First-principles data

r2SCAN+rVV10 gives HfCl4 on the bare p(2×2)-reconstructed Ge(100) surface with buckled dimers (coverage 0.78 per nm², intact) a minimum Hf-Ge distance between adsorbate Hf and surface Ge of 2.72 Å, a minimum Cl-Ge distance between adsorbate Cl and surface Ge of 2.52 Å and a largest Hf-Cl bond length change upon adsorption of 0.175 Å.